[r²SCAN] hexagonal Ru [#194], free-standing (0001) slab, 0.64 nm thick,, 3 atomic layers, with 7.9 N atoms/nm² adsorbed in an ordered layer on the top face: N(E_F) per atom of the conductor = 1.14 states/(eV atom)
[RPBE on rescaled r2SCAN geometries] cubic Rh [#225], free-standing (110) slab, 1.21 nm thick,, 9 atomic layers, with 9.8 Cl atoms/nm² adsorbed in an ordered layer on the top face (remark: functionals differ widely on its moments): N(E_F) per atom of the conductor = 1.62 states/(eV atom)
[r2SCAN on PBEsol geometries] orthorhombic Ni2Si [#62], randomly distributed Ni vacancies, 12.0 per 100 lattice sites, or 18% of the Ni sites: g(E_F), electronic density of states per atom at the Fermi level = 0.42 states/(eV atom)
[PBEsol on rescaled r2SCAN geometries] TaP [I41md], free-standing 0.57 nm thick (001) film, 4 atomic layers, unlike faces with the top one Ta-terminated (remark: functionals differ widely on its moments): g(E_F), electronic density of states per atom at the Fermi level = 0.982 states/(eV atom)
[GGA-PBEsol] ZrAl [Cmcm], randomly placed Al vacancies, 6.2 per 100 lattice sites, or 12% of the Al sites (remark: run without spin, though such a defect may be magnetic): g(E_F), electronic density of states per atom at the Fermi level = 0.83 states/(eV atom)
[PBEsol on rescaled r2SCAN geometries] orthorhombic TiSi2 [#70], free-standing (001) slab, 1.07 nm thick,, with a the shortest axis and c the longest, 5 atomic layers, with 5.1 O atoms/nm² adsorbed in an ordered layer on the top face: N(E_F) per atom of the conductor = 0.474 states/(eV atom)
[LDA on PBEsol geometries] Cu80O20 as a non-crystalline solid, melt-quenched (remark: a learned potential made the glass): total DOS per atom at the Fermi energy = 0.28 states/(eV atom)
[LDA on PBEsol geometries] cubic CoSi [#198], randomly distributed B_Si substitutional defects, 3.1 per 100 lattice sites, or 6% of the Si sites: g(E_F), electronic density of states per atom at the Fermi level = 0.45 states/(eV atom)
[PBEsol on rescaled r2SCAN geometries] Al [Fm-3m], free-standing 1.15 nm thick (111) film, 5 atomic layers, with 7.3 N atoms/nm² adsorbed in an ordered layer on the top face: N(E_F) per atom of the conductor = 0.418 states/(eV atom)
[RPBE on rescaled r2SCAN geometries] Mo3Al [Pm-3n], free-standing 0.46 nm thick (111) film, 7 atomic layers, both faces Al-terminated: g(E_F), electronic density of states per atom at the Fermi level = 1.01 states/(eV atom)
[PBEsol + non-self-consistent spin-orbit coupling on rescaled r2SCAN geometries] cubic IrAl [#221], isolated [110] wire in vacuum, 0.57 nm in diameter,, 8 atoms per repeat, as Al4Ir4: smeared DOS at E_F (Fermi level inside the gap) = 0.237 states/(eV atom)
[r²SCAN] cubic Nb [#229], free-standing (111) slab, 0.48 nm thick,, 5 atomic layers: g(E_F), electronic density of states per atom at the Fermi level = 0.934 states/(eV atom)
[PBEsol + non-self-consistent spin-orbit coupling] Pt [Fm-3m], free-standing 0.98 nm diameter [110] nanowire, 14 atoms per repeat: g(E_F), electronic density of states per atom at the Fermi level = 1.94 states/(eV atom)
[r2SCAN on PBEsol geometries] tetragonal Al3Ti [#139], antisite mixing between the sublattices, D022 structure, long-range order parameter 0.89, where 1 is ordered and 0 random: g(E_F), electronic density of states per atom at the Fermi level = 0.45 states/(eV atom), energy per atom relative to the perfect crystal = 0.058 eV per atom
[PBEsol + non-self-consistent spin-orbit coupling on rescaled r2SCAN geometries] cubic Mo [#229], free-standing (110) slab, 2.23 nm thick,, 10 atomic layers: g(E_F), electronic density of states per atom at the Fermi level = 0.700 states/(eV atom)
[GGA-PBEsol] tetragonal CuAl2 [#140], randomly distributed Cu_Al substitutional defects, 6.2 per 100 lattice sites, or 9% of the Al sites: g(E_F), electronic density of states per atom at the Fermi level = 0.38 states/(eV atom)